As4 Be2 Ge1 Si1 in P222_1 by r2SCAN+rVV10 => net magnetic moment 0.0 μB/atom
O1 Ta1 in Pm-3m, compare: mixture by BEEF-vdW against the same mixture relaxed again => energy in BEEF-vdW above the mixture of its competing phases 26 meV per atom
Ge1 O2 Pb1 Sr6 in Pmc2_1 by DFT-r2SCAN => net magnetic moment 0.0 μB/atom
Si1 Te2 Y3 in C2/m by r2SCAN+rVV10 => bulk modulus 67 GPa
Ru2 Sm2 Sn1 in C2/c by DFT-r2SCAN => density 9.25 g/cm³, energy above competing phases 9 meV/atom, states at Fermi level 0.33 per eV per atom
F2 Ir1 La4 P2 in R-3m by DFT-r2SCAN => density 6.58 g/cm³, energy above competing phases 49 meV/atom, cohesive energy 5.78 eV/atom, states at Fermi level 0.36 per eV per atom
TiNi6Pt4ZnAl8 in I4/mmm by DFT-r2SCAN => formation energy -0.8 eV/atom
Bi1 Mg2 O6 Ta1 in R3 by an optimally tuned hybrid with spin-orbit coupling => calculated band gap 3.9 eV
Co4 Cu3 K1 Mn2 O12 in P321 by r2SCAN+U => bulk modulus 93 GPa
La16Ni7CrO24F16 in P-1 by r2SCAN+U => shear modulus 49 GPa, Young's modulus 128 GPa
Ba3 N8 O6 P6 in P-3 by DFT-HSE06 => calculated least direct gap 6.19 eV
As30 Ba1 Cs1 La32(111) surface in P422 by DFT-r2SCAN (remark: perhaps lowered by a distortion) => surface energy 0.7 J/m2
Ga1 In1 N2 in I-42d, H_i defect by DFT-r2SCAN => volume that one added H atom takes up 7.6 Å³, change of the cell's net moment with one H atom added 0.00 μB
K1 Se4 Tm1 Zr1 in P2/c by G0W0@r2SCAN, before the exciton (remark: 4f levels left out) => calculated band gap by G0W0, before the exciton 2.47 eV
Ba1 O3 Th1 in Pnma by r2SCAN+U ΔSCF, scaled to measurement => estimated energy of Ce³⁺'s lowest 4f-5d absorption 3.86 eV
As1 Li1 Se1 Si1 in Pca2_1 by r2SCAN+rVV10 => calculated band gap 2.1 eV
Ge2 O6 Te1(10-11) surface in P31m by r2SCAN+D4 => surface energy 0.8 J/m2
VCrP in Pnma, (210) surface by RPBE => adsorption energy of N by RPBE -1.35 eV
Ce2 O4 Sr1 in Fd-3m by DFT-r2SCAN (remark: the magnetic order is undecided) => largest atomic moment 0.93 μB, magnetisation 0.18 T, lead of parallel spins over the best other order 1 meV per magnetic atom
AgInHfS4 in P2/m by r2SCAN+rVV10 => net magnetic moment 0.0 μB/atom
Ba1 Ge1 O5 Si1 in Pna2_1, carriers: electrons by HSE06 with spin-orbit coupling where it matters, over all directions => mean electron effective mass 0.48 m_e
C12 Hf8 Hg8 O1 Zr8 in P3m1, no spin by DFT-r2SCAN => density 11.14 g/cm³, cohesive energy 6.13 eV/atom, states at Fermi level 0.191 per eV per atom
Cu2 O12 Ti5 in P2_1/c by r2SCAN+U+rVV10 => density 4.78 g/cm³
I1 Pd5 Zn1 in P4/mmm by DFT-r2SCAN => volume 18 Å³/atom